Compound & Case & Theory & Remark & Result \\
\hline
gaseous CrO2Me2 & name: dimethyldioxochromium & ωB97X-D3(BJ) & - & Cr-O distance (center to ligand) 1.543 Å; Cr-C distance (center to ligand) 1.964 Å; C-Cr-C angle 113 degrees; C-Cr-O angle 108 degrees; O-Cr-O angle 113 degrees \\
gaseous CrO2H2 & name: dihydridodioxochromium & ωB97X-D3(BJ) & - & Cr-O distance (center to ligand) 1.533 Å; Cr-H distance (center to ligand) 1.568 Å; H-Cr-H angle 124 degrees; H-Cr-O angle 105 degrees; O-Cr-O angle 112 degrees \\
gaseous CrO2Me2⁻ & doublet, anion of: dimethyldioxochromium & ωB97X-D3(BJ) & - & Cr-O distance (center to ligand) 1.593 Å; Cr-C distance (center to ligand) 2.029 Å; C-Cr-C angle 96 degrees; C-Cr-O angle 108 degrees; O-Cr-O angle 124 degrees \\
gaseous CrO2(NMe2)2 & - & PBE0-D3(BJ) & - & Cr-O distance (centre to ligand) 1.561 Å; Cr-N distance (centre to ligand) 1.799 Å; intrinsic atomic orbital charge on the central Cr 1.39 e; Bader charge on the central Cr 2.06 e \\
gaseous CrO & name: chromium monoxide & ωB97X-D3(BJ) & - & Cr-O distance 1.597 Å \\
gaseous Cr(OH)⁺ & quintet, cation of: hydroxochromium & ωB97X-D3(BJ) & - & Cr-O distance 1.742 Å \\
gaseous CrOCl3 & name: trichlorooxochromium & ωB97X-D3(BJ) & - & Cr-O distance 1.511 Å; shortest Cr-Cl distance (center to ligand) 2.102 Å; longest Cr-Cl distance (center to ligand) 2.117 Å; smallest Cl-Cr-Cl angle 104 degrees; largest Cl-Cr-Cl angle 115 degrees; smallest Cl-Cr-O angle 105 degrees \\
gaseous CrOBr⁺ & triplet, cation of: bromooxochromium & ωB97X-D3(BJ) & a ground state's spin is unsure & Cr-O distance 1.500 Å; Cr-Br distance 2.210 Å; Br-Cr-O angle 124 degrees \\
gaseous CrO2HEt & name: ethylhydridodioxochromium & ωB97X-D3(BJ) & - & Cr-O distance (center to ligand) 1.549 Å; Cr-H distance (center to ligand) 1.561 Å; Cr-C distance (center to ligand) 1.983 Å; C-Cr-H angle 129 degrees; C-Cr-O angle 106 degrees; H-Cr-O angle 100 degrees \\